Simulation summary

## silicon (Fd-3m, #227), ordered alloy formed by replacing 1 out of every 16 Si atoms with Al, electrically neutral F-43m cell of Si15Al, shear loading along [11-2] on (111), fully relaxed apart from the imposed shear
DFT-r2SCAN results
shortest Si-Al distance (among the unstrained crystal's neighbours, at the highest stress): 2.41 Å
longest Si-Al distance (among the unstrained crystal's neighbours, at the highest stress): 2.51 Å
shortest Si-Si distance (among the unstrained crystal's neighbours, at the highest stress): 2.29 Å
longest Si-Si distance (among the unstrained crystal's neighbours, at the highest stress): 2.44 Å

## Si on the Al site at the Σ5 (310)[001] symmetric tilt grain boundary of L1_2 Al3Sc, solute coverage 1.89 atoms/nm²
DFT-r2SCAN results
shortest Si-Al distance: 2.47 Å
shortest Si-Sc distance: 2.81 Å
expansion normal to the boundary, relative to the clean one: -0.05 Å

## Si at the Σ3(112)[1-10] symmetric tilt GB in fcc Al, sitting substitutionally on Al positions, solute excess counted as 1.28 solute atoms per nm²
DFT-r2SCAN results
remark: the solute changed the boundary's structure
shortest Si-Al distance: 2.64 Å
expansion normal to the boundary, relative to the clean one: -0.23 Å